The recoil ejection of Cl from the surface of aminated monoclinic HfO2(001), with 3.8 bridging NH2 and 3.8 bridging OH per nm², then modified (added HCl: 5.7 per nm²) (kick along the outward normal to the Cl atom, which has no covalent bonds to the surface and lies 0.08 Å below the highest atom, 1.06 nm² cell at 0 K, one trajectory after a recoil of 1.248 eV, the departing fragment being the kicked atoms with any ligands that hung on them, less any that have broken away) was studied in r2SCAN molecular dynamics (remark: may be off, as the trajectory didn't conserve energy well), where its force pulling the departing fragment back (at 221.8 fs) equals 0.81 eV/Å.